First-principles data

At the HSE06@PBE level, K2ZnF4 (space group I4/mmm) shows a computed energy band gap of 6.9 eV.